Simulation summary

compound  symmetry  functional  V/N [Å³/atom]
Pt5InGe  P4/mmm  r2SCAN+SOC  16